Calculated properties

Crystal; Space group; Method; Remark; ΔE_f [eV/atom]; lab value
Sn3Se2O4; C2; SCAN; doubtful: it includes the strain energy of another functional's geometry; -1.0; -
HgPb4S5; I-4m2; PBE; -; -0.3; -
NaLiS2; P63/mmc; PET-OMAD-S (machine-learned potential); -; -0.9; -
Ti2ZrHfO8; Pmm2; r2SCAN; -; -3.4; -
BaAl2TiO6; R32; MS2; doubtful: it includes the strain energy of another functional's geometry; -2.8; -
PbGe3S4; Pm; r2SCAN+rVV10; -; -0.4; -
Ni7Au; P4/mmm; SevenNet-l3i5 (machine-learned potential); -; 0.1; -
α-germanium nitride; -; PET-MAD-S 1.6+D3(BJ) (machine-learned potential); -; -0.2; Ge3N4 (phase not stated): formation enthalpy = -65.3 kJ/mol (298 K)